Simulation summary

Task: estimate the LDA result for MoWO6 (P1) (remark: doubtful: it includes the strain energy of another functional's geometry).
Answer: energy relative to the composition-weighted average of MoO3 and WO3 in their Cc forms 6.302 meV per atom